Calculated properties

When a Ti atom (in C9H21O3Ti; bonded to 3 O, and to 3 O of the surface) of the adsorbed product of the step O-H* + Ti(OiPr)4 → O-Ti(OiPr)3* + iPrOH on chlorinated α-Al2O3(0001), with 5.1 terminal Cl and 5.1 bridging OH per nm² (coverage 0.73 per nm²) is calculated with r2SCAN ΔSCF on r2SCAN+rVV10 geometries (remark: not checked against measurements; the product may have lower forms; less sure for a transition metal in a compound), the initial-state part of the Ti 2p3/2 shift (relative to Ti bonded to 4 O in gaseous Ti(OiPr)4) is 3.92 eV.

We ran ωB97M-V//r2SCAN+rVV10 on the reaction O-GaEt2* + H2O → O-GaEt(OH)* + C2H6 (co-reactant's ligand exchange; following O-H* + GaEt3 → O-GaEt2* + C2H6; the grafted Ga is bonded to one O and one OH of the surface) on hydroxylated bixbyite In2O3(111), with 3.4 bridging OH per nm² (1.78 nm² cell) (remark: r2SCAN+rVV10 missed its lab check on barriers; a higher saddle may lie on the way; the barrier may be largely the molecule's release from another site) and found that its activation barrier (from the adsorbed state) is 1.49 eV, its transition-state energy (relative to the separated reactants) is 0.40 eV and its reverse barrier (from the adsorbed products) is 1.50 eV.

We ran HSE06-D3(BJ)//r2SCAN+rVV10 on the etch step (*Si)SiF3 → *SiF + SiF2(g) (SiF2 leaving; once the site has reacted with 2 HF) on Si(110) with a monolayer of H (one on each outermost Si atom) (1.25 nm² surface cell) (remark: r2SCAN+rVV10 missed its lab check on desorption; may include the relief of strain in an etched pit) and found that its reaction energy (to the separated products) is 1.10 eV and its desorption energy of the gaseous product is 0.35 eV.

We ran r2SCAN+rVV10 on In-substituted Pbca HfO2 (antipolar orthorhombic), In/(all cations) = 6.25%, compensating O vacancy site fraction = 1.56% (lattice-matched to the polar phase's (001) plane under -2% biaxial strain, own minimum-energy orientation, cation disorder from a single Hf30In2O63 SQS) (remark: not checked against measurements) and found that its shortest edge of the pseudocubic cell is 4.928 Å, its middle edge of the pseudocubic cell is 5.127 Å and its longest edge of the pseudocubic cell is 5.234 Å.

When Zr substituting for Ni at the Σ5 (310)[001] symmetric tilt grain boundary in CsCl-type NiAl (GB area per Zr atom 0.52 nm², pulled perpendicular to the GB at 0 K with Poisson contraction suppressed, GBs spaced 13 Å apart in a 112-site bicrystal of minimum transverse size 5.7 Å, strain referred to the length L0 of the pure bicrystal) is calculated with r2SCAN, the distance between the Ni-Ni neighbours that the load stretches most (at 0% strain) is 2.37 Å and the radius of the largest void, to the nearest nucleus (at 0% strain) is 2.1 Å.

We ran RPBE//r2SCAN+rVV10 on the etch step *TiCl2 + HCl(g) → *TiCl2-Cl + H (on 1 O) (HCl splitting its H-Cl bond; once the site has reacted with 2 HCl) on bare anatase TiO2(001) surface (1.28 nm² surface cell) (remark: not checked against measurements; the reference surface relaxed to a lower form; the surface is metastable, as it has a lower form) and found that its adsorption energy before reaction (negative if bound) is 0.14 eV and its reaction energy (from the separated reactants to the product) is -0.14 eV.

We ran binary-encounter-Bethe (BEB) theory on G0W0 levels//ωB97X-D3(BJ) on gaseous FeCl2(CO)2 (name: dicarbonyldichloroiron) (remark: not checked against measurements) and found that its electron-impact ionization rate coefficient (Maxwellian electrons, kT = 2 eV) is 3.3e-16 m³/s, its electron-impact ionization rate coefficient (Maxwellian electrons, kT = 3 eV) is 2.8e-15 m³/s, its electron-impact ionization rate coefficient (Maxwellian electrons, kT = 5 eV) is 1.9e-14 m³/s and its electron-impact ionization rate coefficient (Maxwellian electrons, kT = 10 eV) is 1e-13 m³/s.

We ran HSE06 on Mn(Ti) in tetragonal lead titanium oxide and found that its distance from the Mn atom to its nearest neighbour, O (charge -3) is 2.02 Å and its displacement of the Mn atom from the lattice site (charge -3) is 0.18 Å.